Computed values

Cs2 Mn3 Se4 in Ibam by r2SCAN+rVV10 -> nearest-neighbour bond length d(Mn–Se) 2.52 Å, nearest-neighbour bond length d(Cs–Se) 3.67 Å
Ba4 I2 Po1 Se1 in P2/m by r2SCAN+rVV10 -> DOS at EF with SOC 0.48 per eV per atom
In1 Ni2 O6 Sb1 in R3 by GW (G0W0 from r2SCAN) -> calculated VBM–CBM gap 2.41 eV
Al2 Cu1 Ru1 in P4/mmm by r2SCAN -> plasma energy ħω_p 5.79 eV, Fermi-surface rms average of vF 7.36 ×10⁵ m/s, ρλ 12.3 ×10⁻¹⁶ Ω m², minimum plasma frequency 5.05 eV, maximum plasma energy ħω_p 6.12 eV, product of bulk resistivity and mean free path (ρ0λ) along the optimal axis 11.9 ×10⁻¹⁶ Ω m²